DFT results

We ran rev-vdW-DF2 on eitelite Na$_{2}$Mg(CO$_{3}$)$_{2}$ and found that its net magnetic moment is 0.00 μB/atom.
When tetragonal FePd$_{2}$Pt$_{5}$ (space group No. 123) is calculated with r²SCAN, the net magnetic moment is 0.72 μB/atom.
When LaCrO3 (space group Pnma) is calculated with r2SCAN+U, the net magnetic moment is 0.00 μB/atom.
When orthorhombic Ba$_{3}$Al$_{2}$N$_{4}$ (space group No. 52) is calculated with HSE06, the net magnetic moment is 0.00 μB/atom.
We ran r2SCAN+rVV10 on Li6Si2O7 (space group P-421m) and found that its net magnetic moment is 0.00 μB/atom.
When orthorhombic Li$_{2}$Si$_{2}$O$_{5}$ (space group No. 37) is calculated with HSE06, the net magnetic moment is 0.00 μB/atom.
We ran HSE06 on orthorhombic AgHg$_{2}$GaS$_{4}$ (space group No. 31) and found that its net magnetic moment is 0.00 μB/atom.
When rhombohedral CuCrF$_{6}$ (space group No. 148) is calculated with r2SCAN+U, the net magnetic moment is 0.12 μB/atom.
We ran HSE06 on tetragonal SmBiO$_{4}$ (space group No. 88) (remark: 4f moments left out) and found that its net magnetic moment is 0.00 μB/atom.
When hexagonal La$_{4}$Pt$_{3}$Te (space group No. 194) is calculated with r2SCAN+rVV10, the net magnetic moment is 0.00 μB/atom.
When triclinic CuRu$_{2}$V$_{3}$O$_{12}$ (space group No. 2) is calculated with r2SCAN+U (remark: the magnetic order is undecided), the net magnetic moment is 0.22 μB/atom.
We ran r²SCAN on ThRu2Si2 (space group I4/mmm) and found that its net magnetic moment is 0.00 μB/atom.
When calcium-ferrite-type CaCo$_{2}$O$_{4}$ is calculated with r2SCAN+rVV10, the net magnetic moment is 0.00 μB/atom.
When T2-V$_{5}$SiB$_{2}$ is calculated with r²SCAN, the net magnetic moment is 0.00 μB/atom.
When KNb3O8 (space group P21/c) is calculated with HSEsol, the net magnetic moment is 0.00 μB/atom.
When tetragonal Sc$_{2}$GeP (space group No. 141) is calculated with r²SCAN, the net magnetic moment is 0.00 μB/atom.